We ran HSE06 on interstitial phosphorus diffusion in CaF₂ [Fm3̄m, #225] (path: the lowest for long-range travel within one plane, charge -1) (remark: a rival form or path lies close; not checked against measurements) and found that its activation volume for migration (positive when the barrier increases with pressure) is -2.1 Å3, its dE_m/dε for in-plane biaxial strain, (001) plane (ε > 0 in tension, min. over orientations) is -80 meV/%, its strain derivative of the migration barrier for biaxial strain in the (001) plane (tensile positive), maximum over orientations is 65 meV/%, its minimum strain derivative of the migration barrier over orientations, uniaxial stress along [110] (tensile strain positive) is -136 meV/% and its highest change in migration barrier per unit tensile strain over all orientations, uniaxial stress along [110] is 94 meV/%.

We ran RPBE on diffusion of the Cr_Mo-Va_Mo complex in body-centered cubic Mo (path: the lowest for long-range travel) (remark: a rival form or path lies close; the same calculation in PBEsol missed its lab check) and found that its activation volume for migration (positive when the barrier increases with pressure) is 0.3 Å3, its dE_m/dε for in-plane biaxial strain, (110) plane (ε > 0 in tension, min. over orientations) is -47 meV/%, its strain derivative of the migration barrier for biaxial strain in the (110) plane (tensile positive), maximum over orientations is 37 meV/%, its minimum strain derivative of the migration barrier over orientations, uniaxial stress along [100] (tensile strain positive) is -3 meV/% and its highest change in migration barrier per unit tensile strain over all orientations, uniaxial stress along [100] is -2 meV/%.

We ran PBEsol on F migration by the vacancy mechanism in wurtzite ZnO [P63mc] (path: the lowest for long-range travel within one plane, on O's site, paired with a vacancy of O, charge +1) (remark: a rival form or path lies close; not checked against measurements) and found that its activation volume for migration (positive when the barrier increases with pressure) is 12.1 Å3, its dE_m/dε for in-plane biaxial strain, (001) plane (ε > 0 in tension) is -90 meV/%, its minimum strain derivative of the migration barrier over orientations, uniaxial stress along [100] (tensile strain positive) is -39 meV/% and its highest change in migration barrier per unit tensile strain over all orientations, uniaxial stress along [100] is -12 meV/%.

We ran HSE06 on interstitial calcium diffusion in ferroelectric orthorhombic HfO₂ (path: the lowest for long-range travel along one line, charge +2) (remark: depends on the cell's size; a rival form or path lies close; not checked against measurements) and found that its activation volume for migration (positive when the barrier increases with pressure) is 6.1 Å3, its dE_m/dε for in-plane biaxial strain, (001) plane (ε > 0 in tension) is -201 meV/% and its strain derivative of the migration barrier for uniaxial stress along [100] (tensile strain positive) is -158 meV/%.

When diffusion of the C_Si-Va_Si complex in diamond cubic Si (path: the lowest for long-range travel, charge -1) is calculated with DD-r²SCAN (remark: a rival form or path lies close; the same calculation in r2SCAN missed its lab check), the activation volume for migration (positive when the barrier increases with pressure) is -7.6 Å3, the dE_m/dε for in-plane biaxial strain, (001) plane (ε > 0 in tension, min. over orientations) is -200 meV/%, the strain derivative of the migration barrier for biaxial strain in the (001) plane (tensile positive), maximum over orientations is 285 meV/%, the minimum strain derivative of the migration barrier over orientations, uniaxial stress along [110] (tensile strain positive) is -189 meV/% and the highest change in migration barrier per unit tensile strain over all orientations, uniaxial stress along [110] is 265 meV/%.

When interstitial chromium diffusion in HfZrO₄ [Pc, #7] (an ordered alloy, path: the lowest for long-range travel along one line, charge 0) is calculated with r²SCAN (remark: a change of spin could lower the barrier; a rival form or path lies close; not checked against measurements), the activation volume for migration (positive when the barrier increases with pressure) is 5.9 Å3.

When diffusion of the In_Ta-Va_Ta complex in theta-TaN [P6̄m2, #187] (path: the lowest for long-range travel within one plane) is calculated with r²SCAN (remark: a rival form or path lies close; not checked against measurements), the activation volume for migration (positive when the barrier increases with pressure) is 1.7 Å3, the dE_m/dε for in-plane biaxial strain, (001) plane (ε > 0 in tension) is -82 meV/%, the minimum strain derivative of the migration barrier over orientations, uniaxial stress along [100] (tensile strain positive) is -84 meV/% and the highest change in migration barrier per unit tensile strain over all orientations, uniaxial stress along [100] is 80 meV/%.

We ran PBEsol on interstitial nickel diffusion in β-Ga₂O₃ [C2/m, #12] (path: the lowest for long-range travel along one line, charge +1) (remark: a rival form or path lies close; not checked against measurements) and found that its activation volume for migration (positive when the barrier increases with pressure) is -0.5 Å3.

When diffusion of the P_Si-Va_Si complex in C54 TiSi₂ [Fddd, #70] (path: the lowest for long-range travel along one line) is calculated with PBEsol (remark: a rival form or path lies close; not checked against measurements), the activation volume for migration (positive when the barrier increases with pressure) is 1.6 Å3, the dE_m/dε for in-plane biaxial strain, (001) plane (ε > 0 in tension) is -24 meV/% and the strain derivative of the migration barrier for uniaxial stress along [100] (tensile strain positive) is -35 meV/%.

We ran r²SCAN on migration of the aluminum vacancy in Al [Fm3̄m, #225] (path: a nearest-neighbour hop) (remark: the same calculation in PBEsol missed its lab check) and found that its activation volume for migration (positive when the barrier increases with pressure) is 3.7 Å3, its dE_m/dε for in-plane biaxial strain, (111) plane (ε > 0 in tension, min. over orientations) is -27 meV/%, its strain derivative of the migration barrier for biaxial strain in the (111) plane (tensile positive), maximum over orientations is -24 meV/%, its minimum strain derivative of the migration barrier over orientations, uniaxial stress along [100] (tensile strain positive) is -53 meV/% and its highest change in migration barrier per unit tensile strain over all orientations, uniaxial stress along [100] is 16 meV/%.

We ran PBEsol on diffusion of the Nb_Cu-Va_Cu complex in Cu [Fm3̄m, #225] (path: the lowest for long-range travel) (remark: a rival form or path lies close; this method missed its lab check) and found that its activation volume for migration (positive when the barrier increases with pressure) is 2.1 Å3, its dE_m/dε for in-plane biaxial strain, (111) plane (ε > 0 in tension, min. over orientations) is -39 meV/%, its strain derivative of the migration barrier for biaxial strain in the (111) plane (tensile positive), maximum over orientations is -17 meV/%, its minimum strain derivative of the migration barrier over orientations, uniaxial stress along [100] (tensile strain positive) is -69 meV/% and its highest change in migration barrier per unit tensile strain over all orientations, uniaxial stress along [100] is 44 meV/%.

We ran HSE06 on interstitial hafnium diffusion in 4H-SiC (path: the lowest for long-range travel within one plane, charge +4) (remark: a rival form or path lies close; not checked against measurements) and found that its activation volume for migration (positive when the barrier increases with pressure) is 1.4 Å3, its dE_m/dε for in-plane biaxial strain, (001) plane (ε > 0 in tension) is 355 meV/%, its minimum strain derivative of the migration barrier over orientations, uniaxial stress along [100] (tensile strain positive) is 105 meV/% and its highest change in migration barrier per unit tensile strain over all orientations, uniaxial stress along [100] is 197 meV/%.

We ran HSE06 on diffusion of the Cl_O-Va_O complex in cubic Sc₂O₃ (path: the lowest for long-range travel, charge +3) (remark: a rival form or path lies close; not checked against measurements) and found that its activation volume for migration (positive when the barrier increases with pressure) is 3.9 Å3, its dE_m/dε for in-plane biaxial strain, (001) plane (ε > 0 in tension, min. over orientations) is -184 meV/%, its strain derivative of the migration barrier for biaxial strain in the (001) plane (tensile positive), maximum over orientations is 35 meV/%, its minimum strain derivative of the migration barrier over orientations, uniaxial stress along [110] (tensile strain positive) is -179 meV/% and its highest change in migration barrier per unit tensile strain over all orientations, uniaxial stress along [110] is 39 meV/%.

We ran HSE06 on interstitial bromine diffusion in alpha-Al₂O₃ [R3̄c, #167] (path: the lowest for long-range travel, charge +1) (remark: a rival form or path lies close; not checked against measurements) and found that its activation volume for migration (positive when the barrier increases with pressure) is -1.0 Å3, its dE_m/dε for in-plane biaxial strain, (001) plane (ε > 0 in tension) is 225 meV/%, its minimum strain derivative of the migration barrier over orientations, uniaxial stress along [100] (tensile strain positive) is 0 meV/% and its highest change in migration barrier per unit tensile strain over all orientations, uniaxial stress along [100] is 225 meV/%.

When interstitial hydrogen diffusion in face-centered cubic Ag (path: the lowest for long-range travel) is calculated with r²SCAN (remark: a rival form or path lies close; the same calculation in PBEsol missed its lab check), the activation volume for migration (positive when the barrier increases with pressure) is 2.0 Å3, the dE_m/dε for in-plane biaxial strain, (111) plane (ε > 0 in tension, min. over orientations) is -30 meV/%, the strain derivative of the migration barrier for biaxial strain in the (111) plane (tensile positive), maximum over orientations is -9 meV/% and the strain derivative of the migration barrier for uniaxial stress along [100] (tensile strain positive) is -2 meV/%.

When diffusion of the C_O-Va_O complex in A-type La₂O₃ (path: the lowest for long-range travel within one plane, charge 0) is calculated with HSE06 (remark: a rival form or path lies close; not checked against measurements), the activation volume for migration (positive when the barrier increases with pressure) is -3.2 Å3, the dE_m/dε for in-plane biaxial strain, (001) plane (ε > 0 in tension) is 7 meV/%, the minimum strain derivative of the migration barrier over orientations, uniaxial stress along [100] (tensile strain positive) is -8 meV/% and the highest change in migration barrier per unit tensile strain over all orientations, uniaxial stress along [100] is 19 meV/%.

We ran PBEsol on interstitial boron diffusion in cubic Y₂O₃ (path: the lowest for long-range travel, charge +3) (remark: a rival form or path lies close; not checked against measurements) and found that its activation volume for migration (positive when the barrier increases with pressure) is -3.4 Å3, its dE_m/dε for in-plane biaxial strain, (001) plane (ε > 0 in tension, min. over orientations) is -64 meV/%, its strain derivative of the migration barrier for biaxial strain in the (001) plane (tensile positive), maximum over orientations is 84 meV/%, its minimum strain derivative of the migration barrier over orientations, uniaxial stress along [110] (tensile strain positive) is -38 meV/% and its highest change in migration barrier per unit tensile strain over all orientations, uniaxial stress along [110] is 89 meV/%.

When interstitial tungsten diffusion in cubic diamond (C) (path: the lowest for long-range travel, charge 0) is calculated with HSE06 (remark: a rival form or path lies close; the same calculation in r2SCAN missed its lab check), the activation volume for migration (positive when the barrier increases with pressure) is 3.1 Å3, the dE_m/dε for in-plane biaxial strain, (001) plane (ε > 0 in tension, min. over orientations) is -284 meV/%, the strain derivative of the migration barrier for biaxial strain in the (001) plane (tensile positive), maximum over orientations is 51 meV/%, the minimum strain derivative of the migration barrier over orientations, uniaxial stress along [110] (tensile strain positive) is -275 meV/% and the highest change in migration barrier per unit tensile strain over all orientations, uniaxial stress along [110] is 325 meV/%.

We ran PBEsol on Ge migration by the vacancy mechanism in monoclinic ZrO2 [P21/c] (path: the lowest for long-range travel along one line, on Zr's site, paired with a vacancy of Zr, charge -4) (remark: a rival form or path lies close; not checked against measurements) and found that its activation volume for migration (positive when the barrier increases with pressure) is -5.6 Å3, its dE_m/dε for in-plane biaxial strain, (001) plane (ε > 0 in tension) is 219 meV/% and its strain derivative of the migration barrier for uniaxial stress along [100] (tensile strain positive) is 128 meV/%.

We ran RPBE on V migration by the vacancy mechanism in Rh [Fm-3m] (path: the lowest for long-range travel, on Rh's site, paired with a vacancy of Rh) (remark: a rival form or path lies close; the same calculation in PBEsol missed its lab check) and found that its activation volume for migration (positive when the barrier increases with pressure) is 3.0 Å3, its dE_m/dε for in-plane biaxial strain, (111) plane (ε > 0 in tension, min. over orientations) is -92 meV/%, its strain derivative of the migration barrier for biaxial strain in the (111) plane (tensile positive), maximum over orientations is -33 meV/%, its minimum strain derivative of the migration barrier over orientations, uniaxial stress along [100] (tensile strain positive) is -91 meV/% and its highest change in migration barrier per unit tensile strain over all orientations, uniaxial stress along [100] is 19 meV/%.

We ran r²SCAN on Ti migration by the interstitial mechanism in zinc-blende GaAs [F-43m] (path: the lowest for long-range travel, charge +1) (remark: this method missed its lab check) and found that its activation volume for migration (positive when the barrier increases with pressure) is 11.9 Å3, its dE_m/dε for in-plane biaxial strain, (001) plane (ε > 0 in tension, min. over orientations) is -63 meV/%, its strain derivative of the migration barrier for biaxial strain in the (001) plane (tensile positive), maximum over orientations is -58 meV/%, its minimum strain derivative of the migration barrier over orientations, uniaxial stress along [110] (tensile strain positive) is -54 meV/% and its highest change in migration barrier per unit tensile strain over all orientations, uniaxial stress along [110] is -2 meV/%.

When diffusion of the Zr_In-Va_In complex in bixbyite In₂O₃ (path: the lowest for long-range travel, charge -2) is calculated with PBEsol (remark: a rival form or path lies close; not checked against measurements), the activation volume for migration (positive when the barrier increases with pressure) is -3.9 Å3, the dE_m/dε for in-plane biaxial strain, (001) plane (ε > 0 in tension, min. over orientations) is -94 meV/%, the strain derivative of the migration barrier for biaxial strain in the (001) plane (tensile positive), maximum over orientations is 149 meV/%, the minimum strain derivative of the migration barrier over orientations, uniaxial stress along [110] (tensile strain positive) is -62 meV/% and the highest change in migration barrier per unit tensile strain over all orientations, uniaxial stress along [110] is 111 meV/%.

When interstitial palladium diffusion in wurtzite GaN [P6₃mc, #186] (path: the lowest for long-range travel within one plane, charge +2) is calculated with PBEsol (remark: a change of spin could lower the barrier; a rival form or path lies close; not checked against measurements), the activation volume for migration (positive when the barrier increases with pressure) is 3.1 Å3.

We ran HSE06 on interstitial carbon diffusion in ZrSiO₄ [I4₁/amd, #141] (path: the lowest for long-range travel along one line, charge +4) (remark: a rival form or path lies close; not checked against measurements) and found that its activation volume for migration (positive when the barrier increases with pressure) is 1.0 Å3, its dE_m/dε for in-plane biaxial strain, (001) plane (ε > 0 in tension) is -9 meV/%, its minimum strain derivative of the migration barrier over orientations, uniaxial stress along [100] (tensile strain positive) is -102 meV/% and its highest change in migration barrier per unit tensile strain over all orientations, uniaxial stress along [100] is 94 meV/%.